Computed values

Mg-Ru-In compound Mg2Ru3In (space group Cmmm) by PBEsol+DMFT => maximum PM-phase persistent d-shell moment 0.416 Bohr magnetons, maximum instantaneous local moment of a d shell 1.496 Bohr magnetons, quasiparticle mass renormalization 1.450
PdPtSn2S8 (space group P-1) by rev-vdW-DF2 => volume per atom 21 A^3/atom
Ca8SnGeP2 (space group I4/mmm) by PBEsol => volume per atom 29 A^3/atom
indium telluride (In3Te4) (space group R-3m) by optB86b-vdW => near-Fermi-level density of states (DOS, window half-width ≈ 0.2 eV) 0.251 states/eV per atom